First-principles data

We ran DFT (r2SCAN) on Ag15In4Al [P4/mmm] and found that its occupation n_3p per Al atom is 2.6 and its occupied Al 3p band center relative to the Fermi level is -3.47 eV.

We ran DFT (r2SCAN) on Y3Pt3In2Sn [Amm2] and found that its occupation n_4d per Y atom is 2.0, its occupied Y 4d band center relative to the Fermi level is -2.59 eV, its occupation n_5d per Pt atom is 9.0, its occupied Pt 5d band center relative to the Fermi level is -3.45 eV, its occupation n_5s per In atom is 1.1 and its occupied In 5s band center relative to the Fermi level is -6.00 eV.

When C13H19NO [Cc] is calculated with r2SCAN+rVV10, the occupation n_2p per N atom is 3.6 and the N 2p-band center vs. VBM (occupied states) is -3.22 eV.

We ran DFT (r2SCAN) on K3GdSi2O7 [P63/mcm] and found that its occupation n_3p per K atom is 6.0, its K 3p-band center vs. VBM (occupied states) is -12.10 eV, its occupation n_5d per Gd atom is 1.2, its Gd 5d-band center vs. VBM (occupied states) is -2.67 eV, its occupation n_4f per Gd atom is 7.1 and its Gd 4f-band center vs. VBM (occupied states) is -1.89 eV.